Simulation summary

1. rhombohedral PtCaF in R$\bar{3}$m, rhombohedral: r2SCAN enthalpy of formation -2.38 eV/atom